Simulation summary

According to PBEsol, Cu₂ZnAl₂ (No. 59) has a lowest zone-center optical phonon frequency (negative if imaginary) of 75.41 cm^-1.
At the PBEsol level, Ti₃AuAl₂ (No. 65) shows a lowest zone-center optical phonon frequency (negative if imaginary) of 122.5 cm^-1.
According to PBEsol, La₃Ti₂N₆ (No. 139) has a lowest zone-center optical phonon frequency (negative if imaginary) of 86.57 cm^-1.
According to PBEsol, ZrTi2In5 (I4/mmm) has a lowest zone-center optical phonon frequency (negative if imaginary) of 83.57 cm^-1.
According to PBEsol, V₂Pd₅ (No. 15) has a lowest zone-center optical phonon frequency (negative if imaginary) of 84.76 cm^-1.
At the PET-OMat-S (machine-learned potential) level, ScZrZn₃ (No. 63) shows a lowest zone-center optical phonon frequency (negative if imaginary) of 54.91 cm^-1.
At the PET-OMAD-S (machine-learned potential) level, Pd4Au3Sn2 (C2/m) shows a lowest zone-center optical phonon frequency (negative if imaginary) of 41.58 cm^-1.
According to PBEsol, Zr2Ge (I4/mcm) has a lowest zone-center optical phonon frequency (negative if imaginary) of 128.7 cm^-1.
At the SevenNet-l3i5 (machine-learned potential) level, Ba2PdAu6Si (R-3m) shows a lowest zone-center optical phonon frequency (negative if imaginary) of 19.91 cm^-1.
At the SevenNet-l3i5 (machine-learned potential) level, MgNiIn (No. 62) shows a lowest zone-center optical phonon frequency (negative if imaginary) of 33.23 cm^-1.
At the PBEsol level, Sc₂PtSn (No. 11) shows a lowest zone-center optical phonon frequency (negative if imaginary) of 73.11 cm^-1.
At the MACE-MPA-0 (machine-learned potential) level, V₇Co₆ (No. 166) shows a lowest zone-center optical phonon frequency (negative if imaginary) of 82.25 cm^-1.
At the PET-OMat-S (machine-learned potential) level, Zr₄FeCu₃ (No. 123) shows a lowest zone-center optical phonon frequency (negative if imaginary) of 47.59 cm^-1.
At the PBEsol level, La₂Sc₂Bi₂P (No. 139) shows a lowest zone-center optical phonon frequency (negative if imaginary) of 50.01 cm^-1.
At the PET-OMat-S (machine-learned potential) level, ZrRhAs (F-43m) shows a lowest zone-center optical phonon frequency (negative if imaginary) of 182.4 cm^-1.
At the PET-OMAD-S+D3(BJ) (machine-learned potential) level, HfSn2PtSe8 (Cm) shows a lowest zone-center optical phonon frequency (negative if imaginary) of 32.47 cm^-1.